ωB97X-D3(BJ) gives the transition state of the gas-phase protolysis GeH2F2 + HF → GeHF3 + H2 (singlet path) a hydrogen–hydrogen separation in the developing bond of 0.96 Å and a Mayer bond order of the forming H-H bond of 0.47.

ωB97X-D3(BJ) predicts that the transition state of the gas-phase protolysis MoHCp(CO)3 + HCl → MoCpCl(CO)3 + H2 (on the singlet potential energy surface) has a hydrogen–hydrogen separation in the developing bond of 0.81 Å and a Mayer bond order of the forming H-H bond of 0.68.